Compound	Space group	Method	Result	experiment
strontium tin sulfide (SrSnS3)	Pnma	r2SCAN+rVV10	ρ_calc 4.45 g/cm^3; decomposition energy (negative if stable) -23 meV/atom; cohesive energy 4.27 eV atom⁻¹	-
MnPd3 intermetallic	P63/mmc	r2SCAN	ρ_calc 10.41 g/cm^3; cohesive energy 4.22 eV atom⁻¹; electronic density of states at the Fermi level N(EF) 0.802 per eV per atom	-
NbMoSi2N5	R3m	r2SCAN	ρ_calc 5.50 g/cm^3; cohesive energy 6.14 eV atom⁻¹; electronic density of states at the Fermi level N(EF) 0.04 per eV per atom	-
AlSi2O5(OH)	P1	r2SCAN+D4	ρ_calc 2.50 g/cm^3; decomposition energy (negative if stable) 60 meV/atom	AlSi2O5(OH) (pyrophyllite, P-1): density 2.8 g/cm³ (specific gravity)